Compound, Symmetry, Case, Functional, Result
YBiO3, R-3, "(10-11) surface, 9.8 Å film", DFT (PBEsol), specific surface energy 0.84 J/m^2
Mo6BiSe8, R-3, "neutral Se vacancy (3-fold site), 30-atom cell, from the pure elements", DFT (r2SCAN), formation energy E_f 2.80 eV
Bi4SeS2, R-3m, "neutral Se vacancy, 28-atom cell", rev-vdW-DF2, electronic DOS in a window of about ±0.4 eV centered on the Fermi energy 0.305 states/eV per atom
1T-HfS2, P-3m1, -, rVV10, atomic volume 22.7 Å³/atom